formula  space group  case  method  remark  result
(010)-oriented Al₂GaInP₄ surface  Cm  3.9 Å film  DFT (PBEsol)  -  electron affinity 3.81 eV
(112̄0)-oriented CdMgSSe surface  P3m1  12.5 Å film  PBE0@PBE  -  electron affinity 3.42 eV
lithium (Li)  -  (0001) slab, about 10 Å thick, with Au for the outermost Li  PW91  -  calculated band gap 0.00 eV
ZnMgSSe  P3m1  -  HSEsol  -  calculated smallest direct gap 2.852 eV
W3MoSe6Te2  Pm  -  r2SCAN+D3(BJ)  -  volume 21.9 Å³ per atom
MgSn4GeO6  Pmm2  N substituting for O (next to 2 Mg), 1 in 12  DFT (r2SCAN)  doubtful: it includes the strain energy of another functional's geometry  substitution energy 4.06 eV
In₂Mg  -  (010) slab, about 9 Å thick ({001} on the underlying tetragonal axes), with Al for the outermost In  DFT (PBEsol)  -  density of states within about 0.2 eV of the Fermi level 0.471 states/eV per atom
Pt4SSe7  Pm  sheet, 1 layer  DFT-LDA  doubtful  ionization energy 5.97 eV
W2PtCuAl8  P4/mmm  neutral Pt-on-Al antisite, 24-atom cell, from the pure elements  DFT (PBEsol)  -  formation energy 0.96 eV
CoNiSi2  Pmn21  (010) surface, 15.5 Å film  DFT (r2SCAN)  doubtful: it includes the strain energy of another functional's geometry  surface energy 2.85 J/m²
Y₂Mg₈CaBa  P3m1  -  DFT (PBEsol)  -  calculated band gap 0.00 eV
Sn3PbI8  P-3m1  -  DFT-LDA  -  electron effective mass 0.27 electron masses